[LDA] O4PtSrZn (space group #10) (remark: doubtful: it includes the strain energy of another functional's geometry): E_mix (ref. Zn2PtO4 and Sr2PtO4, both Cmmm) = -39.60 meV per atom